Crystal  Space group  Theory  Transverse acoustic velocity v_T in polycrystalline form [km/s]  Debye characteristic temperature from elastic data [K]
MgZnY4O8  F-43m  optPBE-vdW  3.652  495.2